Task: estimate the r2SCAN+rVV10 result for wurtzite AlN alloyed with B at 4.17% of the cation sites ((0001) layer biaxially strained by +1%, one quasi-random Al$_{46}$B$_2$N$_{48}$ structure, one polar domain) (remark: not checked against measurements).
Answer: e$_{33}$ 1.67 C m⁻², e$_{31}$ -0.51 C m⁻², e$_{15}$ -0.19 C m⁻² and e$_{31}$,f -1.01 C m⁻²

Task: estimate the r2SCAN+rVV10 result for wurtzite AlN alloyed with Y at 41.7% of the cation sites (zero pressure, one Al$_{28}$Y$_{20}$N$_{48}$ SQS, single-domain state) (remark: not checked against measurements).
Answer: e$_{33}$ 2.31 C m⁻², e$_{31}$ -0.79 C m⁻², e$_{15}$ -0.41 C m⁻² and e$_{31}$,f -2.23 C m⁻²

Task: estimate the DFT-LDA result for polar orthorhombic (Pca21) HfO2 with Gd on 6.25% of the cation sites and compensating vacancies on 1.56% of the O sites ((001) film at -2% biaxial strain, one quasi-random Hf30Gd2O63 cell, single domain, axis 1 the long one and 3 along the polarization as counted from fluorite) (remark: not checked against measurements).
Answer: e$_{33}$ -1.04 C m⁻², e$_{31}$ -0.56 C m⁻², e$_{32}$ -1.47 C m⁻², e$_{15}$ 0.06 C m⁻² and e$_{24}$ 0.83 C m⁻²

Task: estimate the DFT (PBEsol) result for wurtzite GaN with B on 16.7% of the cation sites ((0001) film at +2% biaxial strain, one quasi-random Ga40B8N48 cell, single domain) (remark: not checked against measurements).
Answer: e$_{33}$ 0.97 C m⁻², e$_{31}$ -0.05 C m⁻², e$_{15}$ -0.07 C m⁻² and e$_{31}$,f -0.27 C m⁻²

Task: estimate the HSE06 hybrid DFT result for wurtzite GaN alloyed with Y at 16.7% of the cation sites (zero pressure, one Ga$_{40}$Y$_8$N$_{48}$ SQS, single-domain state) (remark: not checked against measurements).
Answer: e$_{33}$ 1.34 C m⁻², e$_{31}$ -0.56 C m⁻², e$_{15}$ -0.33 C m⁻² and e$_{31}$,f -1.09 C m⁻²

Q: What does DFT (PBEsol) give for ZrO$_2$:La (Pca2₁, 6.25% cation-site substitution, 1.56% of O sites vacant for charge balance) (biaxially strained (-2%) (001) film, one Zr$_{30}$La$_2$O$_{63}$ special quasi-random supercell, monodomain state, direction 1 the long axis and direction 3 the polar axis, with P measured from fluorite) (remark: not checked against measurements; functionals disagree widely)?
A: The e$_{33}$ is -1.05 C m⁻².

Q: What does DFT-LDA give for Sc/F co-substituted polar orthorhombic ZrO$_2$, Sc at 3.12% of the cation sublattice and F at 1.56% of the anion sublattice (zero stress, single Zr$_{31}$ScO$_{63}$F SQS, single domain, axis 1 ∥ long axis, axis 3 ∥ P (fluorite reference)) (remark: not checked against measurements)?
A: The e$_{33}$ is -1.69 C m⁻², the e$_{31}$ is -1.18 C m⁻², the e$_{32}$ is -1.68 C m⁻², the e$_{15}$ is -0.19 C m⁻² and the e$_{24}$ is 0.74 C m⁻².

Task: estimate the r2SCAN meta-GGA result for Hf$_{0.5}$Zr$_{0.5}$O$_2$:Ba (Pca2₁, 3.12% cation-site substitution, 1.56% of O sites vacant for charge balance) (biaxially strained (-2%) (001) film, one Zr$_{16}$Hf$_{15}$BaO$_{63}$ special quasi-random supercell, monodomain state, direction 1 the long axis and direction 3 the polar axis, with P measured from fluorite) (remark: not checked against measurements; functionals disagree widely).
Answer: e$_{33}$ -0.75 C m⁻²